Computed values

With PBEsol ΔSCF on r2SCAN+rVV10 geometries, we obtain for a C atom (bonded to 3 H and N; one of 6 alike) of intact adsorbed HfCp(NMe2)3 on bare Ge(100), with buckled dimers (p(2×2)) (coverage 0.78 per nm²) (remark: its lab check passed, but had no case like this; partly dissociated, with a bond stretched by over 18%) an EB(C 1s) (adsorbate-free surface E_vac = 0, calibrated to one experimental line) of 290.35 eV.

Calculations on an O atom (bonded to 3 Ga; 2.73 Å from the defect) at an O vacancy holding one H (charge +1; as H on metal; the missing O was bonded to 3 Ga; nearest metals Ga at 1.8 Å, Ga at 1.9 Å, Ga at 2.8 Å, Ga at 3.5 Å and Ga at 3.7 Å) in a-GaZnO (Ga:Zn = 2:1) with LAK on r2SCAN geometries (remark: such values missed their lab check; a learned potential made the glass; includes a lasting rearrangement of the glass) yield a NQCC C_Q for ¹⁷O of 6.08 MHz.

With r2SCAN, we obtain for substitutional Ni on the In site at the In-core 30° Shockley partial in InP (indium phosphide) (F-43m) (Burgers vector 1/6⟨112⟩, line along ⟨110⟩, glide plane (111), core structure: glide set, with its core atoms paired along the line, one defect per 16.7 Å of line) a dNN(Ni), bulk, q = -1 of 2.32 Å, a Löwdin charge of Ni in the bulk, charge state -1 of 0.86 e and a Hirshfeld magnetic moment of Ni in the bulk in charge state -1 of 1.29 μ_B.

Calculations on the reaction In(CH3)3(g) → In(CH3)2* + CH3* (dissociative adsorption) at the two atoms of one dimer (bare As and bare As) on clean GaAs(001)-c(4×4)β (the dimer is the middle one of its block, 1.28 nm² cell) with transition-state theory on r2SCAN+rVV10 (remark: this method missed its lab check on barriers) yield a log10 of the reaction rate per free site in s⁻¹ from the gas at 1 Torr and 400 °C of -4.5, a log10 of the reaction rate per free site in s⁻¹ from the gas at 1 Torr and 550 °C of -3.7, a log10 of the reaction rate per free site in s⁻¹ from the gas at 1 Torr and 700 °C of -3.1, a common logarithm of the rate constant in s⁻¹ for the adsorbed reactant to cross the barrier at 400 °C of 3.4, a common logarithm of the rate constant in s⁻¹ for the adsorbed reactant to cross the barrier at 550 °C of 4.9 and a common logarithm of the rate constant in s⁻¹ for the adsorbed reactant to cross the barrier at 700 °C of 6.0.

Calculations on a C atom occupying an O lattice site complexed with a Zn atom occupying a Ga lattice site in monoclinic gallium oxide (charge 0, spin 1/2, on the Ga site with 4 O at a mean 1.84 Å and the O site with 3 Ga at a mean 1.87 Å, about C1 symmetry, nucleus: Zn with 3 O at 1.88 to 1.95 Å and 1 C at 2.15 Å, part of the defect, 2.15 Å from the atom with the most spin) with DD-PBE0 on HSE06 geometries yield a quadrupole coupling constant of ⁶⁷Zn of 31.0 MHz and an integrated spin magnetization in the atom's Voronoi volume of 0.105 electrons.

Calculations on sulfur-doped germanium (Fd-3m) with a substitutional dopant concentration of 3.4×10²⁰ cm⁻³ (0.781 at.%) (regularly spaced neutral dopants, constrained to the pristine r2SCAN cell, no SO coupling, CBM assigned to the L point) with TASK on r2SCAN geometries (remark: not checked against measurements; its carriers are neither clearly free nor bound) yield a doping-induced shift of the lowest level of the split conduction band edge of -0.671 eV, a spectral weight (split conduction band edge, lowest level) of 8 %, a ΔEC on doping, 2nd-lowest sublevel of the split edge of -0.027 eV, a spectral weight of the second-lowest CBM-derived level of 73 %, a dopant-induced energy shift of the third-lowest level arising from conduction-band-edge splitting of 0.213 eV and a w3 of the split conduction band minimum of 9 %.

With LAK on r2SCAN geometries, we obtain for an O atom (bonded to 1 In, 1 Ga and 2 Zn; 3.44 Å from the defect) at an O vacancy (charge 0; the missing O was bonded to 1 In and 2 Zn; nearest metals Zn at 1.8 Å, In at 1.8 Å, Zn at 1.8 Å, In at 3.4 Å and In at 3.4 Å) in amorphous mixed oxide of indium, gallium and zinc in the atomic proportions 1:3:2 (remark: such values missed their lab check; a learned potential made the glass) a NQCC C_Q for ¹⁷O of 2.40 MHz.

Calculations on the dissociation step *SiH(CH3)3 → *SiH(CH3)2 + *CH3 on Br/Mo(110) with 5.3 Br atoms per nm² already on the surface (surface cell area 1.12 nm²) with harmonic transition-state theory on optB88-vdW//rev-vdW-DF2 (remark: the same calculation in rev-vdW-DF2 missed its lab check on clean surfaces' barriers; the layer rearranges into a higher form than its reference, and a lower one may exist; only an estimate, as no saddle converged; may be too fast, as any rise to the separated fragments isn't counted) yield a decadic logarithm of the forward rate coefficient in s⁻¹ at 200 °C of 2.3, a decadic logarithm of the forward rate coefficient in s⁻¹ at 300 °C of 3.8 and a decadic logarithm of the forward rate coefficient in s⁻¹ at 400 °C of 4.9.

Calculations on an ordered monolayer of the alkyne C6H10 (R-C≡CH → RCC* + ½ H2, R = butyl) on bare (111)-oriented platinum surface with rev-vdW-DF2 (remark: not checked against measurements; a small difference, which magnifies errors; at one density or more, includes a rearrangement of the surface) yield a ΔE_rxn per additional molecule for a coverage change from 3.75 to 4.28 nm⁻² (exothermic if negative) of -1.6 eV and a ΔE_rxn per additional molecule for a coverage change from 4.28 to 5.00 nm⁻² (exothermic if negative) of -1.2 eV.

With DD-r2SCAN, we obtain for As on N's site next to Be on Ga's site in wurtzite GaN (P63mc) (in its lowest form at each charge) (remark: not checked against measurements) a charge-state transition level (0/-1) referenced to the VBM of 1.66 eV, a dε(0/-1)/dP, referenced to the VBM of 7 meV/GPa and a pressure dependence of the (0/-1) level depth below EC, d(EC − ET)/dP of 31 meV/GPa.

With r2SCAN-D4/SMD//B3LYP-D4, we obtain for rupture of the B-O bond in the BSG cluster model B(OH)F-OSi(OH)3 by HF with H3PO4 (aq) (associative reaction path, 1 M etchant as a preformed complex, 3 added explicit waters) (remark: this method missed its lab check; no saddle was found, so a constrained structure stands in for it) a Gibbs free energy of the third transition state (B–O cleavage with 2 H transfers) relative to the separated reactants at 25 °C of 23.0 kJ mol⁻¹.

Calculations on a freestanding HfO2 membrane with (100) faces and 6 cation layers, derived from the polar oIII polymorph (Pca2_1) (bulk P along [001], H2O surface density of 2 per 25 Å² on each of the two faces) with r2SCAN+rVV10 (remark: not checked against measurements; the bare film is only metastable; sensitive to the arrangement of H) yield an IP − IP_bare (each from the bulk valence band edge and averaged over both faces) of -1.81 eV.

Calculations on a Zn atom (bonded to 4 O at 1.90 to 2.15 Å) in amorphous mixed oxide of indium, gallium and zinc in the atomic proportions 2:3:1 (non-defective cell, melt-quench realization 8) with LAK on r2SCAN geometries (remark: such values missed their lab check; a learned potential made the glass) yield a C_Q (e²qQ/h) of ⁶⁷Zn of 32.1 MHz.

Calculations on MoO2Br2 + SiHCl → MoO2(SiHBrCl)Br (insertion, gas phase) with transition-state theory with Eckart tunneling on ωB97M-V//ωB97X-D3(BJ) (remark: this method missed its lab check on rates; in ωB97M-V at 300 °C it's limited by collisions, so only an upper bound; overstated, as the saddle lies below the reactants; may be far slower at low pressure) yield a common logarithm of the high-pressure limiting rate coefficient in cm³ molecule⁻¹ s⁻¹ at 100 °C of -9.5, a common logarithm of the high-pressure limiting rate coefficient in cm³ molecule⁻¹ s⁻¹ at 200 °C of -9.5, a common logarithm of the high-pressure limiting rate coefficient in cm³ molecule⁻¹ s⁻¹ at 300 °C of -9.4 and a common logarithm of the high-pressure limiting rate coefficient in cm³ molecule⁻¹ s⁻¹ at 400 °C of -9.4.

With BEEF-vdW on rescaled rev-vdW-DF2 geometries, we obtain for Al-terminated NiAl(100) with one Ni atom 1.4 Å below the surface replaced by Pd (remark: the same calculation in rev-vdW-DF2 missed its lab check on pure metals) an energy change on moving the impurity to this site from an equivalent site 4.3 Å below the surface of -0.03 eV.

With ωB97M-V/SMD//B3LYP-D4, we obtain for the aqueous oxidation of the Si-As bond of SiH2(OH)-AsH2 (a cluster model of arsenic-doped silicon) by H2O2 with NH3 (3 extra explicit H2O, preassociated etchant at 1 mol/L, multistep oxidation) (remark: this method missed its lab check) an electronic energy of the reactant complex relative to the isolated reactants of -45.0 kJ mol⁻¹, a ΔE_elec of TS1 (Si–O formation, H transfer) vs. separated reactants of -10.1 kJ mol⁻¹, an electronic energy ΔE of the addition intermediate referenced to the free reactants of -37.4 kJ mol⁻¹, a relative electronic energy of TS2 (As-O forming, Si-As breaking, O-O breaking, H transfer) vs. separated reactants of -8.3 kJ mol⁻¹ and an electronic energy of the post-reaction complex with respect to the separated reactants of -430.0 kJ mol⁻¹.